With r2SCAN meta-GGA, we obtain for a neutral vacant Sc site in ScHfAg4 in P4/mmm, tetragonal (24-atom cell, from the pure elements) a formation energy of 2.59 eV. With r2SCAN+D3(BJ)-ATM, we obtain for a neutral vacant Mg site (site 1 of 4) in ordered Mg2Sn1.5Ge1.5O8 in P3m1, trigonal (26-atom cell, from the pure elements) a formation energy of 9.90 eV. Calculations on a neutral vacant Pt site in LaPtSbO6 in P312, trigonal (54-atom cell, from the pure elements) with DFT (PBEsol) yield a formation energy of 6.01 eV. Calculations on a neutral vacant Au site (site 1 of 7) in Au14CuGe in Amm2, orthorhombic (32-atom cell, from the pure elements) with r2SCAN+SOC (remark: doubtful: it includes the strain energy of another functional's geometry) yield a formation energy of 0.53 eV. Calculations on a neutral vacant Nb site (next to 2 Nb and 6 Ru) in Nb2Ru in P-3m1, trigonal (54-atom cell, Ru-rich) with AM05 (remark: doubtful: it includes the strain energy of another functional's geometry) yield a formation energy of 3.02 eV. With PET-OMAD-S (machine-learned potential), we obtain for a neutral interstitial Li atom in ordered CdS0.5Se0.5 in Pm, monoclinic (24-atom cell, from the pure elements) a formation energy of -0.87 eV. Calculations on a neutral vacant Ni site (site 1 of 4) in Ca3LaNi8 in R3m, rhombohedral (36-atom cell, from the pure elements) with r2SCAN+rVV10 yield a formation energy of 1.38 eV. Calculations on a neutral vacant P site (next to 4 Al) in GaAl2P3 in P3m1, trigonal (24-atom cell, from the pure elements) with r2SCAN+D3(BJ) (remark: doubtful: it includes the strain energy of another functional's geometry) yield a formation energy of 4.62 eV.